1. Mn at the Σ5 (210)[001] symmetric tilt grain boundary in fcc Rh, 1.24 solute atoms per nm²: PBEsol (remark: the same calculation in r2SCAN missed its lab check; the functionals disagree on the sign) solute segregation energy from its most stable site in bulk Rh to the most favourable segregation site (negative for exothermic segregation) 0.15 eV